Computed values

At the PET-OMAD-S (machine-learned potential) level, Sc$_2$Zn$_2$Al (P4/mbm, #127) shows a bulk elastic modulus of 80 GPa.
At the r2SCAN level, the (110) surface of Pt3AuZn4 (P4/mmm) (4.0 Å film) shows a WF of 4.8 eV.